Computed values

[r2SCAN] Ti2TcRu (Fm-3m): energy of formation = -0.70 eV per atom
[HSEsol] KLiTe (P4/nmm): energy of formation = -1.21 eV per atom
[r2SCAN+U] KBaCrF₆ (P3m1): energy of formation = -3.52 eV per atom
[r2SCAN+D4] CN₄S₃ (P1): energy of formation = 0.56 eV per atom
[r2SCAN] Cs₂AgCoCl₆ (Fm-3m): energy of formation = -1.43 eV per atom
[r2SCAN+rVV10] CsRbTe (Pnma): energy of formation = -1.25 eV per atom
[PBE] Te (I4/mmm): energy of formation = 0.17 eV per atom [experimental value: Te (amorphous): formation enthalpy 2.7 kcal/mol, or 0.117 eV/atom (298 K, amorphous precipitate)]
[r2SCAN+rVV10] monoclinic LiBO₂, spin polarization neglected: energy of formation = -2.57 eV per atom [experimental value: LiBO2 (P21/c): formation enthalpy -1019.2 kJ/mol (298.15 K)]
[r2SCAN] K₂Nb₂F₁₁ (I4/mmm): energy of formation = -3.28 eV per atom
[r2SCAN+rVV10] Tl₂SeO₄ (C2): energy of formation = -0.93 eV per atom [experimental value: Tl2SeO4 (Pnma): formation enthalpy -151 kcal/mol (298 K)]
[PBE] NaCrTe₂ (P-3m1): energy of formation = -0.51 eV per atom
[HSE06] K2WTcO6 (P4/mmm): energy of formation = -1.95 eV per atom